Computed values

With HSE06, we obtain for Zn7S4Se3 (#160) a calculated largest gap near E_F of 2.599 eV and a calculated gap between the highest occupied and lowest unoccupied levels of 2.599 eV. Calculations on a neutral S-on-Se antisite (next to 3 Pt) in HfPtS2Se2 (P3m1) (24-atom cell) with rVV10 yield a calculated largest gap near E_F of 0.395 eV and a calculated gap between the highest occupied and lowest unoccupied levels of 0.395 eV. With DD-r2SCANH, we obtain for Ge_Sn (site 5 of 5) in Sn5S9Se (#156) (1 in 15) a calculated largest gap near E_F of 1.577 eV and a calculated gap between the highest occupied and lowest unoccupied levels of 1.577 eV. With r2SCAN, we obtain for Sr_Sc in thortveitite-type Sc2Si2O7 (1 in 6) a calculated largest gap near E_F of 4.910 eV and a calculated gap between the highest occupied and lowest unoccupied levels of 0.085 eV.